Simulation summary

Crystal & Space group & Case & Theory & Remark & Result \\
\hline
tetragonal LiIn$_{5}$S$_{4}$Se$_{4}$ & P$\bar{4}$2m, tetragonal & uniaxial strain ε = -1% along [110] & HSE06 hybrid DFT & - & theoretical smallest direct gap 2.109 eV \\
monoclinic Sr$_{4}$BiSbBr$_{2}$ & P2$_{1}$/m, monoclinic & - & vdW-DF3-opt2 & - & theoretical smallest direct gap 0.659 eV \\
orthorhombic PbMgSe$_{2}$ & Pmmn, orthorhombic & - & r2SCAN+rVV10 & - & theoretical smallest direct gap 1.716 eV \\
monoclinic TeAsCl & C2/m, monoclinic & - & MGGAC & - & theoretical smallest direct gap 1.568 eV \\
monoclinic Li$_{3}$NbO$_{4}$ (trilithium niobate) & C2/m, monoclinic & - & optPBE-vdW & - & theoretical smallest direct gap 2.386 eV \\
thiourea (thiocarbamide) phase VI & Pnma, orthorhombic & at a pressure of 1.5 GPa & HISS & - & theoretical smallest direct gap 4.901 eV; hole mass (harmonic mean over directions) 1.604 m_e \\
PbSnS2 & Amm2 & - & HSE06@PBE & - & theoretical smallest direct gap 1.274 eV \\
trigonal AlSiO$_{3}$ & P$\bar{3}$1m, trigonal & +2% strain along [1$\bar{1}$00], no Poisson relaxation & r2SCAN meta-GGA & - & theoretical smallest direct gap 6.057 eV \\
CsRb3P2Br10 & Pmm2 & on the lattice of CsRb3P2Cl10 & r2SCAN+D4 & - & theoretical smallest direct gap 2.607 eV \\
tetragonal Sr$_{3}$Hf$_{2}$Se$_{7}$ & I4/mmm, tetragonal & in the Ba$_{3}$Hf$_{2}$Se$_{7}$ lattice & r2SCAN meta-GGA & - & theoretical smallest direct gap 1.115 eV \\
double perovskite Sr$_{2}$YSbO$_{6}$ & - & at a pressure of 8 GPa & DD-PBE0 & - & theoretical smallest direct gap 7.042 eV \\
tetragonal Ga$_{2}$Se$_{2}$Te & I4$_{1}$md, tetragonal & +1% isotropic strain within the (100) plane & PBEsol+D3(BJ) & - & theoretical smallest direct gap 1.619 eV \\
trigonal Hf$_{2}$CN$_{4}$ & P$\bar{3}$m1, trigonal & +3% isotropic strain within the (0001) plane & SCAN+rVV10 & - & theoretical smallest direct gap 2.746 eV \\
orthorhombic InGaSSe & Pmn2$_{1}$, orthorhombic & - & GW (G₀W₀@PBEsol) & - & theoretical smallest direct gap 2.312 eV \\
tetragonal K$_{2}$GeBr$_{6}$ & I4/m, tetragonal & - & TPSSh & - & theoretical smallest direct gap 1.842 eV \\
orthorhombic InGa$_{3}$AsBi$_{3}$ & Amm2, orthorhombic & in the InGa$_{3}$AsSb$_{3}$ lattice & MN15 & doubtful: the k-mesh, or the interpolation on it, may be too coarse & theoretical smallest direct gap 0.945 eV \\